When an O atom (bonded to 1 In and 2 Ga; 3.68 Å from the defect) at an O vacancy (charge +2; the missing O was bonded to 2 Ga and 1 Zn; nearest metals Zn at 2.8 Å, Ga at 3.0 Å, Ga at 3.1 Å, Ga at 3.1 Å and Zn at 3.1 Å) in a-InGaZnO$_{4}$ at a low density of 5.24 g/cm³ is calculated with DFT (r2SCAN) (remark: such values missed their lab check; a learned potential made the glass; includes a lasting rearrangement of the glass), the nuclear quadrupole coupling constant C_Q of ¹⁷O is 4.78 MHz and the asymmetry parameter η of the electric field gradient tensor is 0.28.